fluorinated (-111) facet of m-HfO2 (θ_F = 18.3 nm⁻²), surface Hf atom (bonded to 3 O and 4 F, and to P of the adsorbate; 2.1 Å below the adsorbate-free surface's top heavy atom) beside intact adsorbed PH3, adsorption density 0.76 nm⁻² by HSE06 ΔSCF on r²SCAN+rVV10 geometries (remark: its lab check passed, but had no case like this; the surface is metastable, as it has a lower form; its calibration, in a metal, may not carry over; a bond of the surface opens; less sure for a transition metal in a compound) → Hf 4f7/2 core-level binding energy (CLBE, from the surface's pre-adsorption vacuum level, aligned to one measured peak) 24.81 eV